a shorted capacitor of wurtzite Al0.67Sc0.33N (0001) between Mo(110) electrodes, 8 cation planes thick, ordered alloy with zigzag chains of the rarer cation, at +1% biaxial strain, bcc Mo strained to fit the film, abrupt single-domain model / r²SCAN+rVV10 (remark: not checked against measurements) / out-of-plane zero-field polarization of the structure in the film's middle (counted from the layered hexagonal structure): 101.8 μC/cm² / electric displacement field in the film's middle: 102.7 μC/cm² / out-of-plane strain in the film's middle (relative to the bulk at the same in-plane lattice): 0.4 % / mean out-of-plane polar cation-anion offset in the bulk: 0.47 Å